First-principles data

Crystal	Space group	Method	Result
NiMn3Sc2	P63/mmc, no. 194	r2SCAN meta-GGA	mean net atomic charge of Sc from Bader analysis 1.42 e; mean net atomic charge of Mn from Bader analysis -0.51 e; mean net atomic charge of Ni from Bader analysis -1.30 e
C8H12NNaO10	P-1, no. 2	r2SCAN+rVV10	mean net atomic charge of Na from Bader analysis 0.90 e; mean net atomic charge of C from Bader analysis 0.47 e; mean net atomic charge of O from Bader analysis -1.11 e; mean net atomic charge of N from Bader analysis 0.36 e; mean net atomic charge of H from Bader analysis 0.50 e
Cr3RbO5	C2/m, no. 12	r2SCAN+U	mean net atomic charge of Rb from Bader analysis 0.85 e; mean net atomic charge of Cr from Bader analysis 1.82 e; mean net atomic charge of O from Bader analysis -1.26 e
NiLaSb2	I4/mmm, no. 139	r2SCAN meta-GGA	mean net atomic charge of La from Bader analysis 1.53 e; mean net atomic charge of Ni from Bader analysis -0.32 e; mean net atomic charge of Sb from Bader analysis -0.61 e
MgAs2O6	P63/mcm, no. 193	r2SCAN meta-GGA	mean net atomic charge of Mg from Bader analysis 1.80 e; mean net atomic charge of As from Bader analysis 2.91 e; mean net atomic charge of O from Bader analysis -1.27 e
IrFeBaP2	I-4m2, no. 119	r2SCAN meta-GGA	mean net atomic charge of Ba from Bader analysis 1.32 e; mean net atomic charge of Fe from Bader analysis 0.56 e; mean net atomic charge of Ir from Bader analysis -0.57 e; mean net atomic charge of P from Bader analysis -0.66 e
Zr3Fe4Ge2	P-62m	r2SCAN meta-GGA	mean net atomic charge of Zr from Bader analysis 1.48 e; mean net atomic charge of Fe from Bader analysis -0.34 e; mean net atomic charge of Ge from Bader analysis -1.54 e
Ga9Ru3Dy2	Cmcm, no. 63	r2SCAN meta-GGA	mean net atomic charge of Dy from Bader analysis 1.55 e; mean net atomic charge of Ru from Bader analysis -0.97 e; mean net atomic charge of Ga from Bader analysis -0.02 e